SrMgAgZn (R3m) was studied in PBEsol, where its formation enthalpy equals -0.19 eV atom⁻¹. The point defect Se(As) (next to 4 In) in AlIn3As2Sb2 (Pmm2) (1 in every 8 substituted) was studied in PBEsol (remark: doubtful), where its ΔE_sub equals -0.11 eV. A neutral La-on-Pt antisite in La3Pt2Si4 (C2/m) (27-atom cell, from the pure elements) was studied in PBEsol, where its E_form equals 3.48 eV. The (010) surface plane of KBr2 (potassium bromide) (C2/m) (d_slab = 4.9 Å) was studied in vdW-DF-cx (remark: doubtful: it includes the strain energy of another functional's geometry), where its E_surf equals 0.18 J/m2. Within CAM-B3LYP, V substituting for Si in CdSiSb2 (I-42d) (1 in 8) (remark: doubtful) is found to have a calculated widest DOS gap near the Fermi level EF of 2.378 eV and a total magnetization of the cell of 1 μB. Ta2WVS8 (tantalum tungsten vanadium sulfide) (P3m1) was studied in r2SCAN+D3(BJ), where its largest local spin magnetic moment μ_spin equals 1.122 μB. Within vdW-DF3-opt2, Mg2Zn4Se4TeS (Cm) is found to have an electron effective mass of 0.13 mₑ. Within r²SCAN, the neutral point defect La(Sc) (site 2 of 2) in La-Y-Sc compound LaYSc6 (P-6m2) (simulation box of 24 atoms) is found to have a DOS near EF (about ±0.4 eV) of 1.542 states/eV per atom.